First-principles data

tetragonal TaIrAl₂ (space group P4/mmm) by DFT (r2SCAN) → number of electrons in occupied 5d states per Ta atom 4.2, mean energy of the filled tantalum 5d states measured from the Fermi level -2.46 eV, number of electrons in occupied 5d states per Ir atom 8.2, mean energy of the filled iridium 5d states measured from the Fermi level -3.82 eV, number of electrons in occupied 3p states per Al atom 2.2, mean energy of the filled aluminum 3p states measured from the Fermi level -4.55 eV
BaCaNi (space group C2/m) by r2SCAN+rVV10 → ħω_p 2.34 eV, square root of the mean-square Fermi velocity 3.07 ×10⁵ m/s, ρλ 29.4 ×10⁻¹⁶ Ω m², plasma frequency along the direction where it is lowest 2.20 eV, ħω_p (max) 2.42 eV, resistivity–mean free path product along the best axis 26.9 ×10⁻¹⁶ Ω m²
monoclinic Cd₂(SO₄)(OH)₂ (space group C2/c) by DFT (r2SCAN) → elastic tensor component C44 29.9 GPa, elastic tensor component C55 24.6 GPa, elastic tensor component C66 24.4 GPa, elastic tensor component C15 7.3 GPa, elastic tensor component C25 -3.9 GPa, elastic tensor component C35 13.1 GPa
orthorhombic C₅H₄O₃ (space group P2₁2₁2₁) by r2SCAN+rVV10 → average atomic basin volume of carbon from Bader analysis 8.3 Å³, average atomic basin volume of hydrogen from Bader analysis 5.8 Å³, average atomic basin volume of oxygen from Bader analysis 16.5 Å³
monoclinic CaIn₂I₈ (space group C2/m) by r2SCAN+rVV10 → calculated min. direct gap (incl. SOC) 1.82 eV
monoclinic Cs₂CoPdO₄ (space group C2/m) by r2SCAN+U+rVV10 → T_MFA 88 K, Curie–Weiss temperature -91 K
Cs2OsF6 (space group I4/mmm) by r2SCAN shifted to the HSE06 gap → calculated absorption threshold measured from the band-gap energy 1.44 eV, absorption threshold for vertical transitions at α = 10 μm⁻¹ 7.00 eV, 589 nm absorption coefficient due to k-conserving transitions 0.00 per μm, ideal solar conversion efficiency of a 0.5 micron thick PV cell without phonon-assisted absorption 0.2 %
TiW (space group Pmma) by DFT (r2SCAN) → number of electrons in occupied 3d states per Ti atom 2.9, mean energy of the filled titanium 3d states measured from the Fermi level -1.42 eV, number of electrons in occupied 5d states per W atom 5.1, mean energy of the filled tungsten 5d states measured from the Fermi level -2.11 eV